- Fe1 Nb1 O6 Pb2 (space group P4/mmm): PBEsol electronic density of states near the Fermi level (within about 0.2 eV) 0.325 states/eV per atom, spin polarization near the Fermi level -48.32 %, max. atomic spin moment ms 2.938 μ_B; vs expt.: PbFe0.5Nb0.5O3 (alloy, rhombohedral perovskite, R3): ordered moment = 2.55 μB (polycrystal, for Fe, 4.2 K, neutron diffraction)
- La1 Mo2 V1 (space group P2/m), fixed HfVMo2 cell: r2SCAN electronic density of states near the Fermi level (within about 0.2 eV) 1.000 states/eV per atom, mean magnitude of the group velocity on the Fermi surface 3.267 10⁵ m/s
- Bi1 Se4 V1 (space group P-6m2): PBE+D3(BJ) electronic density of states near the Fermi level (within about 0.2 eV) 0.527 states/eV per atom, spin polarization near the Fermi level -7.73 %, max. atomic spin moment ms 0.993 μ_B
- CaAu2Cd (space group Fm-3m): LDA (VWN) electronic density of states near the Fermi level (within about 0.2 eV) 0.379 states/eV per atom, mean magnitude of the group velocity on the Fermi surface 9.321 10⁵ m/s
- Pt2NiIn (space group C2/m): rSCAN electronic density of states near the Fermi level (within about 0.2 eV) 0.683 states/eV per atom, mean magnitude of the group velocity on the Fermi surface 4.300 10⁵ m/s
- LaTiFe4Si4 (space group C2/m), +1.5% uniaxial strain along [010]: PBE electronic density of states near the Fermi level (within about 0.2 eV) 0.897 states/eV per atom, strain energy 1.325 meV atom⁻¹, applied uniaxial stress (σ > 0 for tension) 2.163 GPa
- Al4 Pt1 Rh1 (space group P4/mmm), [100] axis strained uniaxially by +4.5%: r2SCAN+rVV10 electronic density of states near the Fermi level (within about 0.2 eV) 0.383 states/eV per atom
- Cu1 O3 Pb1 Sr1 (space group Imm2): PBEsol electronic density of states near the Fermi level (within about 0.2 eV) 0.126 states/eV per atom